DFT results

Crystal & Space group & System & Method & Remark & IP [eV] \\
\hline
boron nitride & P-6m2 & two-dimensional (2D) nanosheet, number of layers: 2 & r2SCAN meta-GGA & doubtful & 6.10 \\
InBi & F-43m & (110) surface, 9.7 Å film & GGA-PBE & - & 4.15 \\
ordered PbS0.8Te0.2 & C2/m & (110) surface plane, 8.2 Å thin film & GGA-PBE & - & 4.63 \\
ordered Ba0.5Sr0.5O & R-3m & (11-20) surface plane, 5.7 Å thin film & vdW-DF-cx & - & 1.81 \\
BiSbSe3 & R3m & two-dimensional (2D) nanosheet, number of layers: 3 & PBEsol+D3(BJ) & doubtful & 5.34 \\
AsGeSe & Pnna & two-dimensional (2D) nanosheet, number of layers: 3 & vdW-DF-cx & - & 5.62 \\
alpha-germanium telluride & - & (11-20) surface plane, 12.5 Å thin film & HSE06@PBE & - & 4.85 \\
GST & P-1 & (100) surface plane, 10.2 Å thin film & GGA-PBEsol & - & 4.52 \\